Compound; Symmetry; Method; Calculated band-gap energy [eV]
SnCaSe₂; P4/mmm; HSE06; 0.00
Ag₂TeO₃; P2₁/c; HSE06; 3.12